Calculated properties

compound & symmetry & theory & sizes of the largest moments within atomic spheres (Cu) [μB] \\
\hline
Ac2Cu2O5 & C2/m & HSE06 & 0.63 \\